DFT results

Within r²SCAN+rVV10, SnTeS4 [C2/m, #12] is found to have a mh* (∥ b) of 0.41 m_e, a hole band mass in a direction inclined at 4° to [001] of 0.90 m_e and a hole effective mass at 4° from the a* axis of 1.2 m_e.
C17H18N2O2 [P-1, #2] was studied in r²SCAN+rVV10, where its a-axis hole effective mass equals 4.8 m_e.
Within r²SCAN+rVV10, Bi2Pb3Se2S4 [R-3m, #166] is found to have a hole effective mass in the ab plane of 0.25 m_e and an effective mass of holes in the c direction of 0.41 m_e.
YRbCs2F6 [P-1, #2] was studied in r2SCAN, where its hole effective mass mh* at 17° from the (001) normal equals 10 m_e, its hole effective mass at 17° from the a axis equals 12 m_e and its hole effective mass mh* at 27° from [010] equals 28 m_e.
ScSrAsO [Pmc21, #26] was studied in r2SCAN, where its mh* (∥ b) equals 0.52 m_e, its effective mass of holes in the c direction equals 0.81 m_e and its a-axis hole effective mass equals 0.93 m_e.
Within r2SCAN, Hf2Ce2O5S2 [I4/mmm, #139] is found to have a hole effective mass in the ab plane of 2.9 m_e.
Within r2SCAN, Ba3SrNb2O9 [P63/m] is found to have a hole effective mass in the ab plane of 8.2 m_e and an effective mass of holes in the c direction of 36 m_e.
GaFeMnO4 [Imma, #74] was studied in r²SCAN+U, where its a-axis hole effective mass equals 0.64 m_e, its effective mass of holes in the c direction equals 1.7 m_e and its mh* (∥ b) equals 5.6 m_e.